magnesium oxide, sodium on the magnesium site neighboring a missing magnesium atom, q = 0, S = 3/2, approximate Cs symmetry by HSE06 → N↑ − N↓ summed over all Mg atoms -0.04 electrons, N↑ − N↓ summed over all Na atoms 0.00 electrons, N↑ − N↓ summed over all O atoms 3.04 electrons